Computed values

the Sb_Co defect 0.7 Å beneath the Si-terminated (111) surface of CoSi2 (relaxed Sb position: off-site) was studied in rev-vdW-DF2, where its height of Sb above the clean surface's top atoms equals 1.59 Å, its displacement of Sb from the lattice site equals 2.28 Å, its distance from Sb to the nearest Si equals 2.69 Å, its Bader charge of Sb equals 0.06 e and its largest displacement of a host atom equals 0.07 Å.
Within rev-vdW-DF2, Sb replacing one Rh atom at a depth of 0.8 Å in Si-terminated RhSi(011) (MnP structure) (lattice parameters b < a < c, Sb moves off the lattice site on relaxation) is found to have a height of Sb above the clean surface's top atoms of 0.97 Å, a displacement of Sb from the lattice site of 1.78 Å, a distance from Sb to the nearest Si of 2.64 Å, a distance from Sb to the nearest Rh of 2.79 Å, a Bader charge of Sb of 0.24 e and a largest displacement of a host atom of 0.51 Å.
the Ru(0001) slab with a single Sb-for-Ru substitution at 4.2 Å depth was studied in rev-vdW-DF2, where its height of Sb above the clean surface's top atoms equals -4.18 Å, its displacement of Sb from the lattice site equals 0.01 Å, its distance from Sb to the nearest Ru equals 2.73 Å, its Bader charge of Sb equals 0.43 e and its largest displacement of a host atom equals 0.11 Å.
Within rev-vdW-DF2, Sb in place of one Al atom in the top plane of the Al-terminated γ-TiAl(110) surface (indices of the four-atom cell) is found to have a height of Sb above the clean surface's top atoms of 0.19 Å, a displacement of Sb from the lattice site of 0.19 Å, a distance from Sb to the nearest Al of 2.87 Å, a distance from Sb to the nearest Ti of 2.92 Å, a Bader charge of Sb of -1.15 e and a largest displacement of a host atom of 0.07 Å.